Calculated properties

We ran r²SCAN on the (0 1 0) surface plane of HfRuSi (Pnma) (6.1 Å film) and found that its average nearest-neighbor distance is 2.474 angstrom, its film thickness measured between the outermost atomic centers is 4.293 angstrom and its minimum distance between any two atoms is 2.355 angstrom.
When the (1 0 0) surface plane of Cd2Zn3S2Se3 (Imm2) (6.0 Å film) is calculated with HSE06, the average nearest-neighbor distance is 2.426 angstrom, the film thickness measured between the outermost atomic centers is 4.632 angstrom and the minimum distance between any two atoms is 2.313 angstrom.
When the (11-20) surface of Ni5Cu (P-6m2) (3.7 Å film) is calculated with PBEsol, the average nearest-neighbor distance is 2.325 angstrom, the film thickness measured between the outermost atomic centers is 2.430 angstrom and the minimum distance between any two atoms is 2.256 angstrom.
When the (0 0 1) surface plane of BeP2 (C2/c) (11.2 Å film) is calculated with r²SCAN, the average nearest-neighbor distance is 2.138 angstrom, the film thickness measured between the outermost atomic centers is 10.11 angstrom and the minimum distance between any two atoms is 2.063 angstrom.
When the (010) surface of Hf4Zr2CN5 (C2/m) (9.6 Å film) is calculated with r²SCAN, the average nearest-neighbor distance is 2.209 angstrom, the film thickness measured between the outermost atomic centers is 7.938 angstrom and the minimum distance between any two atoms is 2.166 angstrom.
When a sheet of MgSnO2 (Pmm2) (1 layer) is calculated with r2SCAN+rVV10, the average nearest-neighbor distance is 2.040 angstrom, the z_max − z_min of the atomic positions is 2.320 angstrom, the a-axis lattice constant is 3.890 angstrom and the length of lattice vector b is 11.26 angstrom.
We ran HSE06 on the (11-20) surface of MgCd2HgTe4 (P3m1) (11.5 Å film) and found that its average nearest-neighbor distance is 2.782 angstrom, its film thickness measured between the outermost atomic centers is 9.636 angstrom and its minimum distance between any two atoms is 2.722 angstrom.
We ran PBEsol on the (11-20) surface plane of FeIr2Pd (R-3m) (4.0 Å film) and found that its average nearest-neighbor distance is 2.504 angstrom, its film thickness measured between the outermost atomic centers is 2.773 angstrom and its minimum distance between any two atoms is 2.320 angstrom.
When the (0 1 0) surface plane of Ga2AlBAs4 (Cm) (5.7 Å film) is calculated with HSE06, the average nearest-neighbor distance is 2.253 angstrom, the film thickness measured between the outermost atomic centers is 4.549 angstrom and the minimum distance between any two atoms is 2.041 angstrom.
We ran PBEsol on the (11-20) surface of IrCo4Ni3 (P3m1) (3.8 Å film) and found that its average nearest-neighbor distance is 2.328 angstrom, its film thickness measured between the outermost atomic centers is 2.462 angstrom and its minimum distance between any two atoms is 2.214 angstrom.
We ran r²SCAN on the (0 0 1) surface plane of BaPd4B (Pnma) (11.9 Å film) and found that its average nearest-neighbor distance is 2.300 angstrom, its film thickness measured between the outermost atomic centers is 11.32 angstrom and its minimum distance between any two atoms is 2.065 angstrom.
We ran r²SCAN on the (10-11) surface plane of W6Ni7 (R-3m) (8.0 Å film) and found that its average nearest-neighbor distance is 2.439 angstrom, its film thickness measured between the outermost atomic centers is 7.435 angstrom and its minimum distance between any two atoms is 2.309 angstrom.
When the (1 0 0) surface plane of TaNi5 (C2/m) (7.6 Å film) is calculated with r²SCAN, the average nearest-neighbor distance is 2.462 angstrom, the film thickness measured between the outermost atomic centers is 6.194 angstrom and the minimum distance between any two atoms is 2.449 angstrom.
We ran HSE06 on the (0 1 0) surface plane of CdGePAs (Cc) (16.5 Å film) and found that its average nearest-neighbor distance is 2.414 angstrom, its film thickness measured between the outermost atomic centers is 15.53 angstrom and its minimum distance between any two atoms is 2.303 angstrom.
When the (1 1 0) surface plane of NbCu2Zn3 (P4/mmm) (4.0 Å film) is calculated with r²SCAN, the average nearest-neighbor distance is 2.529 angstrom, the film thickness measured between the outermost atomic centers is 2.151 angstrom and the minimum distance between any two atoms is 2.481 angstrom.
We ran HSE06 on the (010) surface of Li3BrI2 (Imm2) (13.1 Å film) and found that its average nearest-neighbor distance is 2.590 angstrom, its film thickness measured between the outermost atomic centers is 11.21 angstrom and its minimum distance between any two atoms is 2.490 angstrom.
When the (10-10) surface plane of Sr2Au3Al6 (P-62m) (20.6 Å film) is calculated with r²SCAN, the average nearest-neighbor distance is 2.697 angstrom, the film thickness measured between the outermost atomic centers is 18.37 angstrom and the minimum distance between any two atoms is 2.465 angstrom.
When the (1 0 0) surface plane of MgCu5 (C2/m) (11.6 Å film) is calculated with r²SCAN, the average nearest-neighbor distance is 2.495 angstrom, the film thickness measured between the outermost atomic centers is 10.16 angstrom and the minimum distance between any two atoms is 2.417 angstrom.
We ran r²SCAN on the (001) surface of CrRh2 (I4/mmm) (11.0 Å film) and found that its average nearest-neighbor distance is 2.532 angstrom, its film thickness measured between the outermost atomic centers is 8.864 angstrom and its minimum distance between any two atoms is 2.519 angstrom.
When the (0 1 0) surface plane of ordered Hf0.5Ti0.5Ge2 (Amm2) (5.6 Å film) is calculated with PBEsol, the average nearest-neighbor distance is 2.619 angstrom, the film thickness measured between the outermost atomic centers is 4.035 angstrom and the minimum distance between any two atoms is 2.512 angstrom.
When the (1 0 1) surface plane of La4YSn3 (I4/mcm) (13.9 Å film) is calculated with r²SCAN, the average nearest-neighbor distance is 3.221 angstrom, the film thickness measured between the outermost atomic centers is 12.53 angstrom and the minimum distance between any two atoms is 3.041 angstrom.
We ran r²SCAN on the (1 1 0) surface plane of ordered Zr2.5Ti0.5Zn2 (P4/mmm) (4.6 Å film) and found that its average nearest-neighbor distance is 2.798 angstrom, its film thickness measured between the outermost atomic centers is 2.627 angstrom and its minimum distance between any two atoms is 2.732 angstrom.
When the (010) surface of ScZr2Au6 (C2/m) (15.3 Å film) is calculated with r²SCAN, the average nearest-neighbor distance is 2.871 angstrom, the film thickness measured between the outermost atomic centers is 12.81 angstrom and the minimum distance between any two atoms is 2.856 angstrom.
We ran PBEsol on the (11-20) surface of Co3PdNi (R3m) (6.4 Å film) and found that its average nearest-neighbor distance is 2.374 angstrom, its film thickness measured between the outermost atomic centers is 5.500 angstrom and its minimum distance between any two atoms is 2.296 angstrom.